Simulation summary

We ran transition-state theory on HSE06-D3(BJ)//r2SCAN+rVV10 on AsH3 adsorbed on dimerized Si(100)-(2×1) surface saturated with one H atom per dimer atom (1.18 nm² cell, gas at 10 Pa) (remark: not checked against measurements) and found that its log10 θ_mol,eq (fractional, non-reactive) at 250 °C is -8.0.
We ran r2SCAN+rVV10 on a surface O atom (bonded to Hf, and to Hf of the adsorbate; accepting an H bond from O; level with the adsorbate-free surface's top heavy atom) beside the adsorbed product of the step O-Hf(NMe2)3* + H2O → O-Hf(NMe2)2(OH)* + HNMe2 (earlier: Hf(NMe2)4 binds at O-H and loses NMe2 as HNMe2) on surface-hydroxylated m-HfO2(-111) (2.3 OH_t and 2.3 OH_br per nm²) (coverage 0.76 per nm²) (remark: the product may have lower forms) and found that its interatomic distance between bonded O and Hf atoms is 2.04 Å, its bond length between surface O and adsorbate Hf is 1.93 Å and its hydrogen-bond distance to the H of the donor O–H group is 1.90 Å.
When wurtzite AlN with Hf on 12.5% of the cation sites and compensating vacancies on 4.17% of the cation sites (stress-free, one quasi-random Al40Hf6N48 cell) is calculated with DFT-HSE06 (remark: the same calculation in r2SCAN+rVV10 missed its lab check), the in-plane optical dielectric constant (perpendicular to c) is 4.46 and the ion-clamped dielectric constant parallel to c is 4.66.
When interstitial oxygen in amorphous indium gallium zinc oxide (In:Ga:Zn = 1:2:1) (mean over sites) is calculated with HSE06 (relaxed in HSE06) (remark: a learned potential made the glass; not checked against measurements, and a related check on crystals missed), the acceptor level (0/-) below Ec is 0.68 eV, the double acceptor level (-/2-) below Ec is 1.65 eV, the transition level (0/2-) above Ev is 1.63 eV, the acceptor ionization energy (0/-) is 2.12 eV and the double acceptor level (-/2-) above Ev is 1.14 eV.
We ran HSE06 ΔSCF on r2SCAN+rVV10 geometries on a surface Y atom (bonded to 5 O and F; 1.2 Å below the surface's top heavy atom; one of 7 alike) of Y2O3(111) (bixbyite, fluorinated, bridging F at 3.1 nm⁻²) (remark: its lab check passed, but had no case like this; less sure for a transition metal in a compound) and found that its Y 3d5/2 binding energy shift relative to the substrate peak is 0.47 eV.
When the aqueous In(OH)F(H2O)-OIn(OH)2(H2O) + H3PO4 reaction (In–O cleavage, In2O3 cluster model) (3 further explicit waters, etchant at 1 mol/L, a path on which the metal first binds the new group) is calculated with r2SCAN-D4/SMD//B3LYP-D4 (remark: this method missed its lab check; the metal has fewer neighbors than in many solids, so may react far more easily than its film; the metal may hold too few waters; ωB97M-V's barriers on metals are below measured ones; forms with a further bridge, which can be much lower, were left out), the Gibbs free energy barrier at 25 °C (largest rise from the reactants or any preceding minimum) is 42.6 kJ mol⁻¹ and the base-10 logarithm of the per-bond Eyring rate in s⁻¹ at 25 °C and an etchant concentration of 1 mol L⁻¹ is 5.3.
When an F atom (bonded to Ti; accepting an H bond from N; one of 2 alike) of intact adsorbed TiF4 on β-Si3N4(0001) with 6.0 NH2 and 6.0 NH per nm² (coverage 0.67 per nm²) is calculated with HSE06 ΔSCF on r2SCAN+rVV10 geometries (remark: not checked against measurements), the F 1s core-electron binding energy shift (ΔCEBE) relative to F bound to Ti in an isolated TiF4 molecule is -3.60 eV.
We ran DFT-r2SCAN on an O atom (neighbours Ga at 1.85 Å (which has 3 O), Ga at 1.86 Å (4 O), Zn at 1.97 Å (4 O); 3.17 Å from the defect) at an O vacancy (charge +1; the missing O was bonded to 1 Ga and 2 Zn; nearest metals Ga at 1.9 Å, Zn at 2.1 Å, Zn at 2.5 Å, Zn at 3.2 Å and Ga at 3.3 Å) in amorphous mixed oxide of indium, gallium and zinc in the atomic proportions 1:1:2 (remark: not checked against measurements; a learned potential made the glass; this form is never the stable one in HSE06) and found that its contact hyperfine parameter for O-17 is -45.4 MHz, its smallest-magnitude ¹⁷O A-tensor principal component is -34.1 MHz, its ¹⁷O hyperfine tensor eigenvalue of second-largest magnitude is -34.5 MHz and its principal value of A(¹⁷O) with the largest magnitude is -67.6 MHz.
When tetragonal Ca2SnGe2 in P4/mbm (r2SCAN structure) is calculated with LAK + Boltzmann transport with a constant mean free path (remark: the same calculation in r2SCAN missed its lab check), the low-field Hall coefficient R0 for H ∥ a at T = 295 K is -1.11 ×10⁻¹⁰ m³/C, the low-field ordinary RH (295 K, H ∥ c) is 6.50 ×10⁻¹⁰ m³/C and the direction-averaged ordinary low-field Hall coefficient RH at 295 K (negative for electrons) is 1.42 ×10⁻¹⁰ m³/C.
When paolovite (Pd2Sn) (r2SCAN structure, axes b < a < c) is calculated with r2SCAN with spin–orbit coupling + Boltzmann transport with a constant mean free path (remark: the same calculation in r2SCAN missed its lab check), the apparent charge-carrier density from the modulus of the mean Hall constant at 295 K is 6.13 ×10²² cm⁻³ and the μ_Hall/ℓ (T = 295 K, MFP ℓ in nm) is 0.709 cm² V⁻¹ s⁻¹.
We ran PBEsol (partly with r2SCAN force constants) + T-matrix and Boltzmann transport on scandium incorporated on the carbon sublattice in zinc-blende SiC (charge +3, Sc relaxed off the site, like an interstitial beside a vacancy, no free-carrier scattering, 1e20 defects/cm³) (remark: the same calculation in r2SCAN missed its lab check on dopants that give free carriers; from a small supercell, whose images affect the defect strongly) and found that its κL (300 K, defect mass perturbation only) is 298 W m⁻¹ K⁻¹.
We ran PBEsol on r2SCAN geometries on interstitially incorporated Rh in amorphous Ti42Si8N50 (relaxed from the largest voids, mean over sites) (remark: not checked against measurements; a learned potential made the glass) and found that its solution energy relative to bulk Rh is 0.17 eV.
When atomic H on C-precovered Mo(110) (5.3 C/nm²) (1.12 nm² cell) is calculated with rev-vdW-DF2 (remark: the surface itself rearranges; the layer rearranges into a lower form than its reference), the closest H(ads)–Mo(surf) contact is 1.92 Å.
When Rh_Si-V_Si pair in orthorhombic RhSi in Pnma is calculated with DFT-r2SCAN (remark: not checked against measurements; a lower path may exist), the ΔVm (c axis) is 1.7 Å^3, the attempt frequency ν* along the c axis (Vineyard) is 13 THz and the modulus of the saddle-point imaginary phonon frequency for c-axis migration is 5.5 THz.
When the dissociation of Ru(CH3C(O)CC(CH3)O)* into Ru* and CH3C(O)CC(CH3)O* on Al-terminated RuAl(100) is calculated with RPBE//rev-vdW-DF2 (remark: this method puts whole depositions too far uphill), the reaction energy relative to isolated adsorbed species, without coadsorbate interactions is -0.72 eV.
We ran r2SCAN+rVV10 on the band of the torsion of CH3 bonded to N (3 modes per cell) at the reacting site after the step O-H* + HfCp(NMe2)3 → O-Hf(C5H5)(NMe2)2* + HNMe2 on SiO2(101) (α-cristobalite, 4.9 single silanols/nm²) (1.6 nm² cell) (remark: such values missed their lab check in r2SCAN+rVV10; the product may have lower forms; less sure, as it couples to atoms that were held) and found that its mean harmonic wavenumber weighted by IR intensity is 327 1/cm and its vibrational wavenumber in the harmonic approximation with hydrogen exchanged for deuterium is 295 1/cm.
When SiFI* → SiF* + I* on the Si-terminated NiSi2(111) surface is calculated with r2SCAN+rVV10//rev-vdW-DF2 (remark: not checked against measurements), the reaction energy relative to isolated adsorbed species, without coadsorbate interactions is -0.20 eV.
We ran CCSD(T)//ωB97X-D3(BJ) on MoCl4 + HCOOH → Mo(HCOO)Cl3 + HCl (gas-phase protonolysis) (remark: the same calculation in ωB97M-V missed its lab check on transition metals' reaction enthalpies) and found that its molar reaction enthalpy ΔrH at T = 298 K is 4.8 kJ mol⁻¹.
We ran HSE06-D3(BJ)//r2SCAN+rVV10 on the reaction AlMe3 → AlMe2* + Me* (AlMe3 = trimethylaluminium) at a full inhibitor layer of acetic acid (bound by AcOH + OH* → C2H3O2* + H2O; 5.4 per nm²), less one molecule per cell, on a-Al2O3 with an OH site density of 7.2 sites/nm² (1.11 nm² cell) (remark: not checked against measurements; from a constrained structure, not a true saddle; one patch of a glass that a learned potential made; the reference layer relaxed to a lower form; the slab has a lower form) and found that its ΔE‡ relative to the separated reactants is 0.86 eV, its ETS − EIS, with the adsorbed state as initial state (IS) is 2.33 eV and its ETS(inhibited) − ETS(uninhibited), each at its best site is 2.18 eV.
When one Ar atom in a-SiBCN (8 at.% H, Si28B24N54C8H10 supercell) (at one cell's bottleneck, in a ring of 8 Si, 3 B and 11 N atoms, centred 1.98 Å from the nearest atom of the undisturbed glass, closest contact Ar to H 2.27 Å) is calculated with PBE0-D3(BJ) on r2SCAN+rVV10 geometries (remark: not checked against measurements; the glass is a bond-switching model; counted from a lower form of the glass), the ETS − E_min for diffusion (TS: highest point of the easiest path through the glass, min: lowest-energy site) is 1.69 eV.
We ran transition-state theory on rev-vdW-DF2//r2SCAN+rVV10 (no better than guessing on published processes) on the initial uptake of dichlorobis(cyclopentadienyl)hafnium after the inhibitor bis(dimethylamino)dimethylsilane (100 Pa; a layer with a one-molecule gap in each cell wherever it stays) on bare Ru(0001) versus amorphous HfO2 with 6.7 OH per nm² (precursor at 10 Pa) (remark: this method missed its lab check on sticking probabilities; first steps on ideal surfaces, not a film's selectivity; one patch of a glass that a learned potential made; the limits are for a further step that takes 1 s or no time; this approach missed its lab check on selectivity; uptake on HfO2 is rough; uptake on Ru(0001) is rough) and found that its lower bound on the base-10 logarithm of the uptake rate on Ru(0001) relative to HfO2 at 150 °C is -1.5, its lower bound on the base-10 logarithm of the uptake rate on Ru(0001) relative to HfO2 at 250 °C is -3.9, its lower bound on the base-10 logarithm of the uptake rate on Ru(0001) relative to HfO2 at 350 °C is -5.5, its maximum log10 ratio of uptake rates, Ru(0001) over HfO2, at 150 °C (upper bound) is 6.3, its maximum log10 ratio of uptake rates, Ru(0001) over HfO2, at 250 °C (upper bound) is 4.8 and its maximum log10 ratio of uptake rates, Ru(0001) over HfO2, at 350 °C (upper bound) is 3.7.
We ran DFT-r2SCAN on tetragonal HfO2 in P42/nmc with Al at 6.25% and Sc at 6.25% of the cation sites and O vacancies at 3.12% of the O sites for charge neutrality (stress-free, one quasi-random Hf28Al2Sc2O62 cell) (remark: the same calculation in r2SCAN+rVV10 missed its lab check; the tetragonal cell is distorted, and is tetragonal only on average) and found that its εr^S (static, mean) is 26.5, its smallest principal component of the clamped static dielectric tensor is 21.5, its intermediate principal low-frequency dielectric constant at constant strain, ionic plus electronic is 27.0 and its highest principal static relative permittivity at constant strain is 31.0.
We ran ωB97M-V/SMD//B3LYP-D4 with no outer waters on the uncharged aqueous species [Cu(C2H4NO2)(OH)(H2O)2] (square pyramidal, doublet, ligand bound by 1 amine N and 1 carboxyl O; ligand, in any protonation state: glycinate) and found that its energy of the highest occupied molecular orbital is -9.479 eV, its energy of the lowest unoccupied molecular orbital (which may be diffuse) is 0.075 eV, its implicit solvation energy is -158.2 kJ mol⁻¹ and its dipole moment is 6.75 D.
When [Zn(H2O)6]²⁺ + C2H4NO2⁻ = [Zn(C2H4NO2)(H2O)4]⁺ + 2 H2O (aqueous) (ligand, in any protonation state: glycinate) is calculated with PBE0-D3(BJ)/SMD//B3LYP-D4 with no outer waters (remark: the same calculation in ωB97M-V/SMD missed its lab check; the method's mean absolute error on like measurements is 8.8 log units), the binding constant expressed as log10 K at 25 °C is 13.3.
We ran r2SCAN-D4//ωB97X-D3(BJ) on the gas-phase ion-pair formation e⁻ + ZnMeCl → ZnMe⁺ + Cl⁻ + e⁻ (remark: not checked against measurements) and found that its Eth (thermochemical, 0 K) is 8.53 eV.
We ran PBE0-D3(BJ)/SMD//B3LYP-D4 on Si-N scission by HF with H3O⁺ (aqueous, H-rich nitride or polysilazane cluster model SiH2(NH2)-NHSiH3) (3 further explicit waters, etchant at 1 mol/L, its parts already together, associative path) (remark: this method missed its lab check; in ωB97M-V/SMD it lies below a neighboring minimum, so is no barrier from that side) and found that its ΔG_TS4 relative to the sum of the isolated reactants (H transfer, T = 25 °C) is -69.0 kJ mol⁻¹.
We ran DFT-r2SCAN on an O atom (bonded to 2 In and 1 Ga; 3.33 Å from the defect) at an O vacancy (charge +2; the missing O was bonded to 1 In, 1 Ga and 1 Zn; nearest metals In at 2.4 Å, Zn at 2.5 Å, Ga at 3.0 Å, Ga at 3.4 Å and Zn at 3.8 Å) in amorphous InGaZnO4 of low density (4.75 g/cm³) (remark: not checked against measurements; a learned potential made the glass; includes a lasting rearrangement of the glass; without the cell's charged background, about 0.2 eV higher per unit of positive charge; with the core hole its sign may differ) and found that its initial-state O 1s binding energy relative to the average for oxygen in the defect-free film is 0.26 eV and its initial-state O 1s core-level binding energy shift relative to the same atom in the defect-free structure is 0.42 eV.
When a pair of neutral O and In atoms in vacuum (lowest electronic state found, positive if the In end is positive) is calculated with scalar-relativistic r2SCAN, the electric dipole moment μ(r = 1.8 Å) is 3.83 D.
When the gas-phase dissociative ionization e⁻ + HfCp2Cl → HfCpCl⁺ + Cp + 2 e⁻ is calculated with PBE0-D3(BJ)//ωB97X-D3(BJ) (remark: not checked against measurements), the Eth (thermochemical, 0 K) is 10.96 eV.
We ran DFT-r2SCAN on bismuth incorporated on the indium sublattice in bixbyite In2O3 in Ia-3 (charge 0, on the In site with 6 O at 2.13 to 2.23 Å) and found that its QTAIM charge of a single In atom 5.1 Å away from the defect centre is 1.93 e.
When the Zn_Ti defect 1.0 Å beneath the Si-terminated (111) surface of C54-TiSi2 (axes a < b < c) is calculated with BEEF-vdW on rescaled rev-vdW-DF2 geometries (remark: the same calculation in rev-vdW-DF2 missed its lab check on pure metals; the clean surface is partly reconstructed), the E_sub (Zn replacing Ti, solid Zn and Ti as references) is 2.17 eV and the E_seg (vs. equivalent site 4.7 Å deep, negative when this site is preferred) is -1.28 eV.
When substitutional Ta on the Rh site at the Σ3 (112)[1-10] symmetric tilt grain boundary of CsCl-type RhAl (one solute atom per 0.87 nm²) is calculated with DFT-r2SCAN (remark: not checked against measurements), the solute-induced change in the work of separation per solute atom in the Rice-Wang model, solute staying where cleavage leaves it (negative = embrittling) is 0.69 eV, the work of separation with solute minus that without, per area (solute not moved to another surface site after cleavage) is 0.13 J/m2 and the solute segregation energy to the free surface of RhAl, substitutional bulk reference, no migration to another surface site after cleavage (negative favours segregation) is -0.50 eV.